Simulation summary

formula, symmetry, system, theory, remark, defect formation enthalpy ΔHf [eV]
ScPt2In, Fm-3m, "neutral In vacancy, In-rich", r2SCAN meta-GGA, ends as Pt on In's site beside a vacancy of Pt, 1.4